- hexagonal chromium nitride CrN2 (#194): r²SCAN mean atomic volume 7.8 Å^3/atom
- Ti3SnC2 MAX phase: r²SCAN net magnetic moment μ 0.00 μB/atom
- orthorhombic Rb3Pd2Au5 intermetallic (#65): r²SCAN density ρ 9.04 g/cc, formation energy ΔEcp relative to the most competing phases 18 meV per atom, cohesive energy per atom 3.00 eV per atom, density of states at the Fermi level 0.20 per eV per atom
- tetragonal Zn2GeSe4 (#82): HSEsol calculated Eg^dir 2.02 eV, density ρ 5.31 g/cc, formation energy ΔEcp relative to the most competing phases 14 meV per atom